Computed values

crystal  symmetry  case  functional  remark  result
Cu2InAlS3Se  P1  Mn substituting for Cu (site 1 of 2), 1 in 8  DFT (r2SCAN)  -  total magnetization of the cell 4.056 μ_B; max. atomic spin moment m_s 4.139 μ_B
Mg3La3PdIn2 intermetallic  -  (10-10)-oriented film, around 13 Å in thickness, indices relative to the ordered structure's axes, outermost In exchanged for Ga  DFT-PBEsol  -  work function Φ 2.9 eV
orthorhombic cobalt aluminum boride (Co3Al2B2)  #65  (100) facet, 7.3 Å thick layer  DFT (r2SCAN)  doubtful: it includes the strain energy of another functional's geometry  specific surface energy 2.6 J/m^2
trigonal NbW2MoCo8 intermetallic  #156  -  rev-vdW-DF2  -  density of electronic states g(E) within roughly 0.4 eV on either side of the Fermi level 1.517 states/eV per atom